r²SCAN predicts that PbMgGa2N4 (I-42m) has a bulk modulus of 149 GPa.
r²SCAN predicts that Ta2Al4C5 (R-3m) has a bulk modulus of 223 GPa.
r²SCAN gives Rh6Pb2B (Fm-3m) a bulk modulus of 201 GPa.
r²SCAN gives chalcopyrite ZnSiN2 a bulk modulus of 217 GPa.
r²SCAN gives SrCd2As2 (P-3m1) a bulk modulus of 53 GPa.
r²SCAN+rVV10 gives ScRhGe (P-62m) a bulk modulus of 158 GPa.
r²SCAN predicts that MgInAlTe4 (I-4) has a bulk modulus of 27 GPa.
DFT-LDA gives V5P2N (Pbam) a bulk modulus of 254 GPa.
r²SCAN gives CuPt-ordered GaAlAs2 a bulk modulus of 74 GPa.
r²SCAN gives CaLa2O (R-3m) (spin polarisation off) a bulk modulus of 38 GPa.
r²SCAN gives MnRh3 (Pm-3m) a bulk modulus of 219 GPa.
r²SCAN+U+rVV10 gives orthorhombic CuGeO3 a bulk modulus of 66 GPa. In experiments on CuGeO3 (Pmma), the bulk modulus is 39.5 GPa (orthorhombic, hydrostatic pressure medium, high-pressure X-ray diffraction).
r²SCAN+U predicts that PtVO4 (I41md) has a bulk modulus of 262 GPa.
r²SCAN gives SrPr2Si2S8 (Cc) a bulk modulus of 44 GPa.
r²SCAN predicts that Nb2CrB2 (P4/mbm) has a bulk modulus of 268 GPa.
r²SCAN predicts that Zr5H8 (I4/m) has a bulk modulus of 134 GPa.
r²SCAN+U predicts that Ruddlesden–Popper Sr3V2O7 has a bulk modulus of 144 GPa.
r²SCAN+rVV10 gives Cs2Te5 (Cmcm) a bulk modulus of 17 GPa.
r²SCAN gives ScZr2N (Cmmm) a bulk modulus of 109 GPa.
r²SCAN gives MgIn2Cl4 (Pbam) a bulk modulus of 13 GPa.
r²SCAN gives SrGaSn (P63/mmc) a bulk modulus of 43 GPa.
r²SCAN gives Ba2CrO4 (P21/c) a bulk modulus of 65 GPa.
r²SCAN gives CsBrF6 (R-3) a bulk modulus of 14 GPa.
r²SCAN gives SrMgP2O7 (P21/c) a bulk modulus of 68 GPa.